Computed values

Q: What does r2SCAN give for Ru substituting for Sc at the coincidence interface of Al3Sc(111) with O-terminated α-quartz SiO2(0001) (most stable site, one solute atom per 0.87 nm², matched at 3:4 surface cells, rotated by 30°, SiO2 strained by 1.7% and 1.7%) (remark: an idealized interface, with no sites tried inside the SiO2; the partner has distorted; a lower structure may exist)?
A: The shortest Ru–Al interatomic distance involving the solute is 2.36 Å, the QTAIM charge of the Ru solute is -4.72 e and the atomic volume of the Ru solute (Voronoi) is 13.8 Å³.